First-principles data

crystal, space group, case, theory, remark, result
InRh2Fe, P4/mmm, at 6 GPa, PBEsol+DMFT, -, highest long-lived on-site d-electron moment in the paramagnetic (PM) phase 2.977 Bohr magnetons; max. d-shell μ_inst 3.108 Bohr magnetons
GaIrTiSc, P4mm, -, PBEsol+DMFT, -, highest long-lived on-site d-electron moment in the paramagnetic (PM) phase 0.195 Bohr magnetons; max. d-shell μ_inst 1.606 Bohr magnetons; effective mass enhancement 1.105
spinel V2MgO4, -, "(001) plane strained biaxially by +3%, remaining dimensions unchanged", PBEsol+DMFT, not the ground state, highest long-lived on-site d-electron moment in the paramagnetic (PM) phase 1.946 Bohr magnetons; max. d-shell μ_inst 2.145 Bohr magnetons
CuSiSO2, Pmc21, at 1 GPa, PBEsol+DMFT, -, highest long-lived on-site d-electron moment in the paramagnetic (PM) phase 0.052 Bohr magnetons; max. d-shell μ_inst 0.403 Bohr magnetons; effective mass enhancement 1.028
D019 Co3W, P63/mmc, biaxially strained by +3% in the (10-10) plane, PBEsol+DMFT, -, highest long-lived on-site d-electron moment in the paramagnetic (PM) phase 0.294 Bohr magnetons; max. d-shell μ_inst 1.488 Bohr magnetons; effective mass enhancement 1.585
RuIr, Pmma, -, PBEsol+DMFT, -, highest long-lived on-site d-electron moment in the paramagnetic (PM) phase 0.118 Bohr magnetons; max. d-shell μ_inst 1.579 Bohr magnetons; effective mass enhancement 1.110
ZrTiSi, Fmmm, -, PBEsol+DMFT, -, highest long-lived on-site d-electron moment in the paramagnetic (PM) phase 0.152 Bohr magnetons; max. d-shell μ_inst 1.630 Bohr magnetons; effective mass enhancement 1.131
fct PtCo, -, -1% uniaxial strain parallel to [001], PBEsol+DMFT, -, highest long-lived on-site d-electron moment in the paramagnetic (PM) phase 1.384 Bohr magnetons; max. d-shell μ_inst 1.840 Bohr magnetons; effective mass enhancement 3.206
PtTiTe4, P-3m1, -, PBEsol+DMFT, -, highest long-lived on-site d-electron moment in the paramagnetic (PM) phase 0.232 Bohr magnetons; max. d-shell μ_inst 1.566 Bohr magnetons; effective mass enhancement 1.204
ZnNiFe2N, P4/mmm, -, PBEsol+DMFT, -, highest long-lived on-site d-electron moment in the paramagnetic (PM) phase 1.671 Bohr magnetons; max. d-shell μ_inst 2.253 Bohr magnetons; effective mass enhancement 3.972
thortveitite-type manganese pyroarsenate, -, -, PBEsol+DMFT, not the ground state, highest long-lived on-site d-electron moment in the paramagnetic (PM) phase 4.847 Bohr magnetons; max. d-shell μ_inst 4.862 Bohr magnetons
Cu2MoTi, Imm2, using the TiMoAl2 cell parameters, PBEsol+DMFT, -, highest long-lived on-site d-electron moment in the paramagnetic (PM) phase 0.406 Bohr magnetons; max. d-shell μ_inst 1.885 Bohr magnetons; effective mass enhancement 1.238
gupeiite (triiron silicide), -, -0.8% uniaxial strain parallel to [001], PBEsol+DMFT, -, highest long-lived on-site d-electron moment in the paramagnetic (PM) phase 2.344 Bohr magnetons; max. d-shell μ_inst 2.610 Bohr magnetons
V5Mo, Cmmm, -, PBEsol+DMFT, -, highest long-lived on-site d-electron moment in the paramagnetic (PM) phase 0.318 Bohr magnetons; max. d-shell μ_inst 1.912 Bohr magnetons; effective mass enhancement 1.293
CoNiAg, I4mm, -, PBEsol+DMFT, -, highest long-lived on-site d-electron moment in the paramagnetic (PM) phase 1.487 Bohr magnetons; max. d-shell μ_inst 1.809 Bohr magnetons; effective mass enhancement 5.415
MoNi5, P4/mmm, -, PBEsol+DMFT, -, highest long-lived on-site d-electron moment in the paramagnetic (PM) phase 0.330 Bohr magnetons; max. d-shell μ_inst 1.750 Bohr magnetons; effective mass enhancement 2.024
PtPd5V2, I4/mmm, -, PBEsol+DMFT, -, highest long-lived on-site d-electron moment in the paramagnetic (PM) phase 1.548 Bohr magnetons; max. d-shell μ_inst 2.340 Bohr magnetons; effective mass enhancement 2.367
SnNiP, F-43m, -, PBEsol+DMFT, -, highest long-lived on-site d-electron moment in the paramagnetic (PM) phase 0.054 Bohr magnetons; max. d-shell μ_inst 0.964 Bohr magnetons; effective mass enhancement 1.114
WVGe2Si2, C2/m, -, PBEsol+DMFT, -, highest long-lived on-site d-electron moment in the paramagnetic (PM) phase 0.203 Bohr magnetons; max. d-shell μ_inst 1.825 Bohr magnetons; effective mass enhancement 1.140
titanium monoboride, Pnma, -, PBEsol+DMFT, -, highest long-lived on-site d-electron moment in the paramagnetic (PM) phase 0.097 Bohr magnetons; max. d-shell μ_inst 1.576 Bohr magnetons; effective mass enhancement 1.148
Ti2Ta3, C2/m, -, PBEsol+DMFT, -, highest long-lived on-site d-electron moment in the paramagnetic (PM) phase 0.232 Bohr magnetons; max. d-shell μ_inst 1.632 Bohr magnetons; effective mass enhancement 1.112
NiVAs, P-62m, -, PBEsol+DMFT, -, highest long-lived on-site d-electron moment in the paramagnetic (PM) phase 0.884 Bohr magnetons; max. d-shell μ_inst 2.117 Bohr magnetons; effective mass enhancement 1.780
Au5Cr, Cmmm, biaxially strained by -2.25% in the (001) plane, PBEsol+DMFT, -, highest long-lived on-site d-electron moment in the paramagnetic (PM) phase 4.455 Bohr magnetons; max. d-shell μ_inst 4.520 Bohr magnetons
Al2CuNiCo, P3m1, -, PBEsol+DMFT, -, highest long-lived on-site d-electron moment in the paramagnetic (PM) phase 0.214 Bohr magnetons; max. d-shell μ_inst 1.370 Bohr magnetons; effective mass enhancement 1.325